Simulation summary

Sc2YAlAs4 in Pmmm, under an applied pressure of 5 GPa / r2SCAN meta-GGA / volume 20.1 Å³/atom
HfSi4Ge5 in Cm / DFT (PBEsol) (remark: doubtful: the gap is so narrow that the bands may be crossed or inverted) / theoretical smallest direct gap 0.421 eV
4H-SiC, -0.8% uniaxial deformation along [0001] / GFN1-xTB (tight binding) / lowest optical phonon at the zone centre (negative if imaginary) 167.9 cm⁻¹
ZrMoS8 in P422 / DFT (PBE) / density of states within about 0.2 eV of the Fermi level 0.321 states/eV per atom
ordered RuGe0.25Si0.75 in R3, +1% (0001) biaxial strain / DFT (PBEsol) / volume 13.4 Å³/atom
Pt3Sb in I4/mmm, under +2.25% shear between [100] and [001] / r2SCAN meta-GGA (remark: doubtful: the cells may differ in a second way, such as a distortion that only some of them made, so their differences needn't come from the stated change) / density of states within about 0.2 eV of the Fermi level 0.157 states/eV per atom
LiTb4CrO8 in Cmmm / r2SCAN meta-GGA (remark: 4f levels left out) / theoretical gap between filled and empty bands at the mesh's k-points, which can be wider than the band gap (0 if under 0.1 eV) 1.70 eV
Ga4N3P in P-6m2 / PBE+D3(BJ) / density 4.156 g/cm³ / mean distance to the nearest neighbour 1.978 Å / lattice constant a 3.426 Å / lattice constant c 13.83 Å / mean distance from the Ga site to its 3 nearest neighbours 1.978 Å
LaZnSn in Ima2, +0.8% uniaxial deformation along [010] / DFT (PBEsol) / density of states within about 0.2 eV of the Fermi level 0.576 states/eV per atom
ordered BiTe0.5Se0.5 in P3m1, +1.5% (0001) biaxial strain / revPBE+D3(BJ) / volume 30.9 Å³/atom
Ta3VC4 in P21/m / DFT (PBEsol) / volume 10.5 Å³/atom
Zr2Mo2InTe8 in Imm2, -0.5% biaxial strain in the (001) plane / MACE-MPA-0 (machine-learned potential) / energy relative to the unstrained cell 0.335 meV/atom / mean in-plane stress, positive in tension -0.379 GPa